Calculated properties

When Sn3Si2C [Cm, monoclinic] is calculated with hybrid DFT (HSE06), the volume is 22.4 Å³ per atom.